Computed values

When the cyclo[CH₂CH₂CH₂CHCHCH] surface species on molybdenum (110) is calculated with rev-vdW-DF2, the minimum bond length from adsorbed-species carbon to surface molybdenum is 2.15 Å, the minimum bond length from adsorbed-species hydrogen to surface molybdenum is 2.15 Å and the longest C–C bond in the adsorbed species is 1.54 Å.